hybrid DFT (HSE06) gives a vacant Hf site in monoclinic HfO2 (remark: the host may rearrange around v_Hf(-1)) a metastable E(2-/-) - E_VBM of 2.11 eV and a metastable E_CBM - E(2-/-) of 3.58 eV.